DFT results

Compound, Space group, Case, Functional, Remark, Result
CCCC* → CCC* + C* on Ru/Si-terminated RuSi(110) (CsCl structure), -, -, harmonic transition-state theory on rev-vdW-DF2, this method missed its lab check on barriers; the surface itself rearranges, "log10(k1/s⁻¹), forward step, T = 200 °C -2.7; log10(k1/s⁻¹), forward step, T = 300 °C 0.1; log10(k1/s⁻¹), forward step, T = 400 °C 2.0; log10(k_rev/s⁻¹) at 300 °C, per site at unit coverages 0.7"
an O vacancy near the interface of amorphous Al2O3 on amorphous In3GaZn2O8, -, "1.4 Å into the amorphous Al2O3 from interface 2, total charge 0, reaction: the O vacancy + H2 → 2 H on its cations", RPBE + transition-state theory with a kT/h prefactor, one path at one site in one model; the reactants have a lower arrangement; not checked against measurements, "order of magnitude, log10(k/s⁻¹), of the forward rate with zero-point vibrational energy correction at 125 °C 4.3; order of magnitude, log10(k/s⁻¹), of the forward rate with zero-point vibrational energy correction at 400 °C 8.0"
bare Pt(111) substrate, -, "ordered monolayer of the thiol C12H26S (R-SH → RS* + ½ H2, R = dodecyl), 4.28 molecules per nm², 2 per cell", BEEF-vdW on rev-vdW-DF2 geometries, not checked against measurements, grafting energy per molecule from the vapour onto the ungrafted surface (favourable when negative) -1.85 eV; work function Φ of the uncoated substrate 5.92 eV
ZrO₂ (polar orthorhombic Pca2₁) doped with Ni on 3.12% of the cation sublattice and charge-balanced by vacancies on 1.56% of O sites, -, "stress-free, one quasi-random Zr31NiO63 cell, single domain, axis 1 the long one and 3 along the polarization as counted from fluorite", r²SCAN+rVV10, not checked against measurements, piezoelectric coefficient e33 -1.47 C/m²; piezoelectric coefficient e31 -1.47 C/m²; piezoelectric coefficient e32 -1.76 C/m²; piezoelectric coefficient e15 -0.23 C/m²; piezoelectric coefficient e24 0.70 C/m²
low-density a-InGaZnO₄ model with ρ = 5.24 g·cm⁻³, -, "13 non-hydroxyl O atoms (those within 4 Å of the defect) at interstitial H (charge +1; as a hydroxyl; nearest metals In at 2.6 Å, Zn at 2.6 Å, Ga at 2.7 Å, In at 2.8 Å and Zn at 2.8 Å)", r2SCAN, "not checked against measurements; a learned potential made the glass; without the cell's charged background, about 0.2 eV higher per unit of positive charge", "mean O 1s ΔBE (initial state, same atoms, defective minus defect-free) 0.11 eV"
"(In, H) co-doped rutile TiO₂ (2 Ti-site In and 2 interstitial H in 8 f.u.)", -, "lowest arrangement found, stress-free, space group Ima2, the ideal rutile cell's axes a ≤ b", PBEsol on r²SCAN+rVV10 geometries, this method missed its lab check, ion-clamped dielectric constant in the a direction 5.91; high-frequency dielectric constant along b 5.91; high-frequency dielectric constant along c 6.44
B-tantalum(V) oxide, C2/c, Mo in an interstitial position (Moᵢ), r²SCAN with HSE06 band edges, a lower state may be missing; less sure for a partly filled d or f shell; the host's gap is unsure, (+/0) CTL above the VBM 3.63 eV; donor ionization energy (+/0) 1.11 eV
F at the Al Σ3 (112)[11̄0] symmetric tilt GB (fcc), -, one solute atom per 0.78 nm², r2SCAN, only its sign was checked against measurements, "change in Griffith work of interfacial separation per solute atom (Rice-Wang, negative if embrittling), solute kept at the site where cleavage finds it -0.71 eV; ΔW_sep (solute at its as-cleaved surface site) -0.15 J/m^2"